Simulation summary

formula	symmetry	functional	density of states at the Fermi level with spin-orbit coupling [per eV per atom]
Y2InSn	Amm2	r2SCAN	0.68